{"compound": "interstitial C at the asymmetric 35.4° grain boundary (1 -4 1)/(-11 -4 5) (Σ27) in fcc Ir", "system": "site ranked 3 of 148 from the most stable by a learned potential, 1.06 solute atoms per nm²", "method": "PBEsol + Landauer transport", "remark": "the same calculation in r2SCAN missed its lab check on pure metals' clean boundaries; the solute changed the boundary's structure", "specific resistance added to the clean boundary's [fΩ m²]": 0.052, "specific resistance [fΩ m²]": 0.662, "mean electron reflection probability (incident from the (1 -4 1) grain) [%]": 58.0, "mean electron reflection probability (incident from the (-11 -4 5) grain) [%]": 57.2, "Landauer conductance per area [×10¹⁵ S/m²]": 0.8696}
{"compound": "Cl at the Σ9 (114)[1-10] symmetric tilt grain boundary in bcc W", "system": "interstitial, 1.17 solute atoms per nm²", "method": "PBEsol + Landauer transport", "remark": "the same calculation in r2SCAN missed its lab check on pure metals' clean boundaries; may not be converged", "specific resistance added to the clean boundary's [fΩ m²]": 0.14, "specific resistance [fΩ m²]": 1.37, "mean electron reflection probability [%]": 56.6, "Landauer conductance per area [×10¹⁵ S/m²]": 0.4139}
{"compound": "bcc-Mo Σ5 (001) twist grain boundary containing Ni", "system": "substitutional solute on the Mo site, 1.01 atoms nm⁻²", "method": "r2SCAN + Landauer transport", "remark": "this method missed its lab check on pure metals' clean boundaries; may not be converged", "specific resistance added to the clean boundary's [fΩ m²]": -0.010, "specific resistance [fΩ m²]": 1.11, "mean electron reflection probability [%]": 57.8, "Landauer conductance per area [×10¹⁵ S/m²]": 0.5219}
{"compound": "Ru on the Si sublattice at the (131) twin in C54 TiSi2", "system": "solute coverage 1.37 nm⁻², axes a < b < c", "method": "PBEsol + Landauer transport", "remark": "the same calculation in r2SCAN missed its lab check on pure metals' clean boundaries; may not be converged", "specific resistance added to the clean boundary's [fΩ m²]": 0.11, "specific resistance [fΩ m²]": 2.03, "mean electron reflection probability [%]": 55.8, "Landauer conductance per area [×10¹⁵ S/m²]": 0.2753}
{"compound": "Sn impurity at the hcp Ru (20-21)[1-210] symmetric tilt GB", "system": "substitutional solute on the Ru site, 4.18 atoms nm⁻²", "method": "PBEsol + Landauer transport", "remark": "the same calculation in r2SCAN missed its lab check on pure metals' clean boundaries; may not be converged", "specific resistance added to the clean boundary's [fΩ m²]": 0.316, "specific resistance [fΩ m²]": 0.788, "mean electron reflection probability [%]": 54.1, "Landauer conductance per area [×10¹⁵ S/m²]": 0.6862}
{"compound": "F-decorated Σ3(112)/[1-10] STGB in fcc-Al", "system": "substitutional solute on the Al site, 5.12 atoms nm⁻²", "method": "PBEsol + Landauer transport", "remark": "the same calculation in r2SCAN missed its lab check on pure metals' clean boundaries; the solute changed the boundary's structure; may not be converged", "specific resistance added to the clean boundary's [fΩ m²]": 0.383, "specific resistance [fΩ m²]": 0.679, "mean electron reflection probability [%]": 50.4, "Landauer conductance per area [×10¹⁵ S/m²]": 0.7419}
{"compound": "Ag at the grain boundary of a Σ5 (001) twist bicrystal of fcc Rh", "system": "substitutional solute on the Rh site, 2.77 atoms nm⁻²", "method": "LAK + Landauer transport", "remark": "the same calculation in r2SCAN missed its lab check on pure metals' clean boundaries; may not be converged", "specific resistance added to the clean boundary's [fΩ m²]": 0.097, "specific resistance [fΩ m²]": 0.473, "mean electron reflection probability [%]": 53.1, "Landauer conductance per area [×10¹⁵ S/m²]": 1.124}
{"compound": "Ta substituting for Al at the Σ3 (111)[1-10] symmetric tilt grain boundary in CsCl-type RuAl", "system": "solute coverage 3.24 atoms/nm²", "method": "LAK + Landauer transport", "remark": "the same calculation in r2SCAN missed its lab check on pure metals' clean boundaries; the solute hardly binds there; the solute's site lies off the boundary plane; may not be converged", "specific resistance added to the clean boundary's [fΩ m²]": -0.1, "specific resistance [fΩ m²]": 1.43, "mean electron reflection probability [%]": 66.5, "Landauer conductance per area [×10¹⁵ S/m²]": 0.4646}
{"compound": "Ru at the [001] Σ17 (410) symmetric tilt GB in fcc Cu", "system": "substitutional solute on the Cu site, 1.26 atoms nm⁻²", "method": "PBEsol + Landauer transport", "remark": "the same calculation in r2SCAN missed its lab check on pure metals' clean boundaries; what a magnetic solute adds depends strongly on the functional; the functionals differ on the solute's moment; may not be converged; its magnetic state is unsure", "specific resistance added to the clean boundary's [fΩ m²]": 0.174, "specific resistance [fΩ m²]": 0.302, "mean electron reflection probability [%]": 25.6, "Landauer conductance per area [×10¹⁵ S/m²]": 0.8475}
{"compound": "Cu_Sc substitutional defect at the Σ3 (112)/[1-10] symmetric tilt GB in L1₂ Al3Sc", "system": "solute coverage 0.61 atoms/nm²", "method": "PBEsol + Landauer transport", "remark": "the same calculation in r2SCAN missed its lab check on pure metals' clean boundaries; may not be converged", "specific resistance added to the clean boundary's [fΩ m²]": 0.040, "specific resistance [fΩ m²]": 1.78, "mean electron reflection probability [%]": 50.1, "Landauer conductance per area [×10¹⁵ S/m²]": 0.2816}
{"compound": "Mo substituting for Ni at the (011) twin boundary in MnP-type NiSi", "system": "1.51 solute atoms per nm²", "method": "LAK + Landauer transport", "remark": "the same calculation in r2SCAN missed its lab check on pure metals' clean boundaries; may not be converged", "specific resistance added to the clean boundary's [fΩ m²]": 0.13, "specific resistance [fΩ m²]": 2.02, "mean electron reflection probability [%]": 53.0, "Landauer conductance per area [×10¹⁵ S/m²]": 0.2626}